DFT results

Crystal & Case & Method & Remark & NQCC C_Q for ¹⁷O [MHz] \\
\hline
low-density non-crystalline InGaZnO4 (mass density 5.53 g/cm³) & O atom (bonded to 2 In and 1 Zn; 3.53 Å from the defect) at an O vacancy (charge +2; the missing O was bonded to 2 In and 2 Ga; nearest metals In at 2.3 Å, Ga at 2.5 Å, In at 2.6 Å, Ga at 3.0 Å and Ga at 3.3 Å) & LAK on r2SCAN geometries & such values missed their lab check; a learned potential made the glass & 4.91 \\